Task: estimate the DD-r2SCAN result for Ni on Hf's site in monoclinic HfO2 (P21/c) (net spin 1 μB at charge +1 and 2 μB at charge 0) (remark: the same atoms are lower as another defect; the spin is unsure; the carrier changes its orbital on the way; the host also self-traps holes; from an extrapolated curve; such barriers missed their lab check, and real ones can be far lower).
Answer: classical activation energy for hole capture at charge 0, from the CC diagram 0.01 eV

Task: estimate the HISS result for a selenium-for-nitrogen substitution in β-Si3N4 (No. 176) (at the N site with 3 Si neighbors (average distance 1.73 Å), spin moment 0 μB in the +1 charge state and 1 μB in the 0 charge state, with the +1 charge state in a metastable structure) (remark: one charge is never the lowest (negative U); one vibration describes it poorly; such barriers missed their lab check, and real ones can be far lower).
Answer: classical activation energy for hole capture at charge 0, from the CC diagram 0.93 eV

Q: What does HISS give for a platinum-for-gallium substitution in GaN (N↑ − N↓ equivalent to 2 μB at q = -1 and 1 μB at q = -2) (remark: the carrier changes its orbital on the way; from an extrapolated curve; such barriers missed their lab check, and real ones can be far lower)?
A: The classical activation energy for hole capture at charge -2, from the CC diagram is 2.14 eV.

Q: What does HSE06 hybrid DFT give for a boron interstitial defect in Si (N↑ − N↓ equivalent to 1 μB at q = 0 and 0 μB at q = -1) (remark: one charge is never the lowest (negative U); from an extrapolated curve; such barriers missed their lab check, and real ones can be far lower)?
A: The classical thermal barrier for electron capture from the 1D configuration-coordinate model, starting charge state 0 is 0.01 eV and the classical activation energy for hole capture at charge -1, from the CC diagram is 0.38 eV.